First-principles data

[B1WC] 2H-copper aluminum oxide (P6₃/mmc, #194): calculated widest band gap in the vicinity of the Fermi level = 3.424 eV, calculated gap between the highest occupied and lowest unoccupied levels = 3.424 eV
[DFT (LDA)] InGaSe2 (Pmm2): electron effective mass = 0.08 m_0
[DFT-r2SCAN] Nb₄Ru₃V (Cmmm, #65): density of states N(E) averaged over approximately EF ± 0.4 eV = 0.779 states/eV per atom, ΔE_mix vs. Cmmm V₅Ru₃ and Cmmm Nb₅Ru₃ = 10.13 meV per atom
[vdW-DF3-opt2] SrAu2Ag2 (I4/mmm), (100) surface, 6.2 Å film (remark: doubtful): density of states N(E) averaged over approximately EF ± 0.2 eV = 0.371 states/eV per atom